Computed values

Formula	Symmetry	System	experiment	Method	Result
Ti$_{2}$In	I4/mmm, #139	Zn$_{In}$ defect, 1 of 9 replaced	-	r2SCAN meta-GGA	density of states within about 0.4 eV of the Fermi energy 0.828 states/eV per atom
AgCu$_{3}$	P4/mmm, #123	Vac$_{Ag}^{0}$ defect, 32-site supercell, μ_Cu at the Cu-rich limit	-	SOGGA	E$_{form}$ 1.3 eV
CuInSiTe$_{4}$	I-4, #82	Zn$_{Cu}$ defect, 1 of 5 replaced	-	HSE06 hybrid DFT	theoretical maximum gap around the Fermi energy 1.569 eV; theoretical HOMO-LUMO gap 0.000 eV
ferroferric oxide	Amm2, #38	-	Fe3O4 (Fd-3m): ordered moment = 3.82 μB (single crystal, for Fe, 298 K, A (tetrahedral) site, 1.2% Ti, room temperature uncertain)	r2SCAN meta-GGA	density of states within about 0.4 eV of the Fermi energy 0.297 states/eV per atom; maximum site-projected spin moment 3.804 μ_B